Computed values

| crystal | system | theory | result |
|---|---|---|---|
| [CdCl(OH)(H$_{2}$O)$_{3}$] species in an aqueous medium | distorted trigonal bipyramidal, singlet | ωB97M-V/SMD//B3LYP-D4 with no outer waters | Wiberg index W_Cd–Cl 0.28; Wiberg bond index (WBI) between Cd and the hydroxo ligand 0.26; smallest WBI between Cd and a coordinated water molecule 0.07; largest Cd–O(water) Wiberg bond index 0.08 |
| [CdCl$_{3}$(OH)]2- (solvent: water) | tetrahedral, singlet | ωB97M-V/SMD//B3LYP-D4 with no outer waters | Wiberg index W_Cd–Cl 0.20; Wiberg bond index (WBI) between Cd and the hydroxo ligand 0.20 |